1. Zr2S (space group Pnnm): DFT-r2SCAN spin polarisation of the current, negative for the minority spin 0.00 %, lowest plasma frequency of any direction 1.59 eV, highest plasma frequency of any direction 2.52 eV, resistivity times mean free path 31.1 10⁻¹⁶ Ω m², resistivity times mean free path, along the best axis 20.4 10⁻¹⁶ Ω m², resistivity times mean free path, along the worst axis 43.1 10⁻¹⁶ Ω m²
2. InTi4N3 (space group P63/mmc, No. 194): DFT-r2SCAN spin polarisation of the current, negative for the minority spin 0.00 %, lowest plasma frequency of any direction 1.64 eV, highest plasma frequency of any direction 1.91 eV, resistivity times mean free path 45.4 10⁻¹⁶ Ω m², resistivity times mean free path, along the best axis 36.9 10⁻¹⁶ Ω m², resistivity times mean free path, along the worst axis 51.3 10⁻¹⁶ Ω m²
3. NaSn4S8 (space group C2/m): r2SCAN+rVV10 spin polarisation of the current, negative for the minority spin 0.00 %, root-mean-square Fermi velocity 4.90 10⁵ m/s, lowest plasma frequency of any direction 0.37 eV, resistivity times mean free path 40.3 10⁻¹⁶ Ω m², resistivity times mean free path, along the best axis 27.1 10⁻¹⁶ Ω m², plasma frequency along a 2.99 eV
4. Zr2Ga3 (space group Fdd2, No. 43): DFT-r2SCAN spin polarisation of the current, negative for the minority spin 0.00 %, lowest plasma frequency of any direction 2.58 eV, highest plasma frequency of any direction 4.09 eV, resistivity times mean free path 19.7 10⁻¹⁶ Ω m², resistivity times mean free path, along the best axis 13.7 10⁻¹⁶ Ω m², resistivity times mean free path, along the worst axis 27.6 10⁻¹⁶ Ω m²